DFT results

crystal, case, functional, remark, result
"dried a-SiO2 with strained, exposed Si sites and 1.4 free OH/nm²", "GeH4 adsorbed, lateral cell area: 1.45 nm²", transition-state theory on HSE06-D3(BJ)//r2SCAN+rVV10, not checked against measurements; one patch of a glass that a learned potential made; the slab has a lower form, "activation energy of non-dissociative desorption at 250 °C (Arrhenius) 0.30 eV; log10[k_des,mol (s⁻¹)] at 150 °C 10.5; log10[k_des,mol (s⁻¹)] at 250 °C 11.2; log10[k_des,mol (s⁻¹)] at 350 °C 11.6; log10[k_des,mol (s⁻¹)] at 450 °C 11.9"
amorphous Si3N4 with 4.3 NH2 and 4.3 NH per nm², "RuO4 adsorbed on a full inhibitor layer of butyltrihydroxysilane (bound by Si(nBu)(OH)3 + NH2* → SiC4H11O3* + NH3; 3.4 per nm²), less one molecule per cell,, 1.16 nm² cell", transition-state theory on HSE06-D3(BJ)//r2SCAN+rVV10, not checked against measurements; one patch of a glass that a learned potential made; the reference layer relaxed to a lower form; the slab has a lower form; with estimated vibrations, "activation energy of non-dissociative desorption at 250 °C (Arrhenius) 0.70 eV; log10[k_des,mol (s⁻¹)] at 150 °C 7.1; log10[k_des,mol (s⁻¹)] at 250 °C 8.7; log10[k_des,mol (s⁻¹)] at 350 °C 9.7"
"W (110), bare", "trichloro(propyl)silane adsorbed, lateral cell area: 1.13 nm²", transition-state theory on optB88-vdW//r2SCAN+rVV10, not checked against measurements, "activation energy of non-dissociative desorption at 250 °C (Arrhenius) 0.81 eV; log10[k_des,mol (s⁻¹)] at 150 °C 7.9; log10[k_des,mol (s⁻¹)] at 250 °C 9.8; log10[k_des,mol (s⁻¹)] at 350 °C 11.0; log10[k_des,mol (s⁻¹)] at 450 °C 11.9"
bare Ru(0001), "3-hexyne adsorbed, 1.01 nm² cell", transition-state theory on optB88-vdW//r2SCAN+rVV10, not checked against measurements, "activation energy of non-dissociative desorption at 250 °C (Arrhenius) 3.03 eV; log10[k_des,mol (s⁻¹)] at 150 °C -17.3; log10[k_des,mol (s⁻¹)] at 250 °C -10.4; log10[k_des,mol (s⁻¹)] at 350 °C -5.7; log10[k_des,mol (s⁻¹)] at 450 °C -2.4"
amorphous HfO2 film surface with an areal OH density of 6.7/nm², "tricarbonyl(trimethylenemethane)ruthenium adsorbed on a full inhibitor layer of 3-hexyne (bound by hexyne + H* → C6H11*; 2.5 per nm²), less one molecule per cell,, lateral cell area: 1.19 nm²", transition-state theory on optB88-vdW//r2SCAN+rVV10, not checked against measurements; one patch of a glass that a learned potential made; with estimated vibrations, "activation energy of non-dissociative desorption at 250 °C (Arrhenius) 0.89 eV; log10[k_des,mol (s⁻¹)] at 150 °C 6.9; log10[k_des,mol (s⁻¹)] at 250 °C 9.0; log10[k_des,mol (s⁻¹)] at 350 °C 10.3"
amorphous Al2O3 film surface with an areal OH density of 7.2/nm², "MoO2Br2 adsorbed on a full inhibitor layer of (dimethylamino)trimethylsilane (bound by SiMe3(NMe2) + H* → SiC3H9* + C2H7N; 2.7 per nm²), less one molecule per cell,, lateral cell area: 1.11 nm²", transition-state theory on HSE06-D3(BJ)//r2SCAN+rVV10, not checked against measurements; one patch of a glass that a learned potential made; the slab has a lower form; with estimated vibrations, "activation energy of non-dissociative desorption at 400 °C (Arrhenius) 1.61 eV; log10[k_des,mol (s⁻¹)] at 250 °C 1.9; log10[k_des,mol (s⁻¹)] at 400 °C 5.4; log10[k_des,mol (s⁻¹)] at 550 °C 7.5"